Computed values

## CsTi4Ge2Si2Te4 in C222
the Boltzmann equation for a metal (r2SCAN, scaled by Ziman's formula, with PBEsol's spin-orbit correction) results
phonon-limited resistivity at 77 K by Ziman's formula in r2SCAN, with any correction for spin-orbit coupling: 3.12 μΩ cm

## ScHf7Os8 in Pm-3m, spin-orbit: if heavy
the Boltzmann equation for a metal (r2SCAN, scaled by Ziman's formula, with PBEsol's spin-orbit correction) results
phonon-limited resistivity at 77 K by Ziman's formula in r2SCAN, with any correction for spin-orbit coupling: 0.55 μΩ cm

## Ag$_2$PtPdMg$_4$ in P4/mmm, spin-orbit: if heavy
the Boltzmann equation for a metal (r2SCAN, scaled by Ziman's formula, with PBEsol's spin-orbit correction) results
phonon-limited resistivity at 77 K by Ziman's formula in r2SCAN, with any correction for spin-orbit coupling: 1.14 μΩ cm

## In$_3$LuNa$_2$Te$_6$ in P-3m1, spin-orbit: if heavy
the Boltzmann equation for a metal (r2SCAN, scaled by Ziman's formula, with PBEsol's spin-orbit correction) results
phonon-limited resistivity at 77 K by Ziman's formula in r2SCAN, with any correction for spin-orbit coupling: 15.69 μΩ cm

## Hf$_2$BTe in P6$_3$/mmc, spin-orbit: if heavy
the Boltzmann equation for a metal (r2SCAN, scaled by Ziman's formula, with PBEsol's spin-orbit correction) results
phonon-limited resistivity at 77 K by Ziman's formula in r2SCAN, with any correction for spin-orbit coupling: 4.86 μΩ cm

## Hf$_3$C$_2$Te in P6$_3$/mmc, spin-orbit: if heavy
the Boltzmann equation for a metal (r2SCAN, scaled by Ziman's formula, with PBEsol's spin-orbit correction) results
phonon-limited resistivity at 77 K by Ziman's formula in r2SCAN, with any correction for spin-orbit coupling: 2.75 μΩ cm

## TaSiTe in P4/nmm, spin-orbit: if heavy
the Boltzmann equation for a metal (r2SCAN, scaled by Ziman's formula, with PBEsol's spin-orbit correction) results
phonon-limited resistivity at 77 K by Ziman's formula in r2SCAN, with any correction for spin-orbit coupling: 6.42 μΩ cm

## Sn$_3$Th$_3$Lu$_2$B in P6$_3$/mcm, spin-orbit: if heavy
the Boltzmann equation for a metal (r2SCAN, scaled by Ziman's formula, with PBEsol's spin-orbit correction) results
phonon-limited resistivity at 77 K by Ziman's formula in r2SCAN, with any correction for spin-orbit coupling: 20.96 μΩ cm